Simulation summary

## InBiO$_4$ (space group Cmmm)
v2-sregTM results
computed bandgap: 0.00 eV

## Sr$_2$MnTeO$_6$ (space group I4/m)
HISS results
remark: not the ground state
computed bandgap: 3.05 eV

## Cd$_5$SSe$_4$ (space group I$\bar{4}$)
HSE06 hybrid DFT results
computed bandgap: 1.58 eV

## Sn$_2$HgSeTe$_2$ (space group C2)
HSE03 results
computed bandgap: 0.00 eV

## Y$_2$RhGa$_3$ (space group P6$_3$/mmc)
r2SCAN+rVV10 results
computed bandgap: 0.00 eV

## La2SnI2 (space group P-3m1), sheet, 1 layer
DFT-LDA results
remark: doubtful: the gap is so narrow that the bands may be crossed or inverted
computed bandgap: 0.13 eV

## CsZnCdBO$_3$Cl$_2$ (space group R3)
r2SCANh results
computed bandgap: 4.53 eV

## YPt$_2$Ge (space group Pnma)
HISS results
computed bandgap: 0.00 eV

## Ru$_4$Si$_3$Ge (space group R3)
PBE0 results
computed bandgap: 1.34 eV

## Mg3Y2Sc (space group P4/mmm), (110) surface, 7.8 Å film
mTASK results
computed bandgap: 0.00 eV

## Sc$_3$Ru$_2$Ir (space group P$\bar{3}$m1)
HSE06 hybrid DFT results
computed bandgap: 0.00 eV

## Ca2Fe2Ge2N (space group C2/m), (010) surface, 9.8 Å film
BEEF-vdW results
computed bandgap: 0.00 eV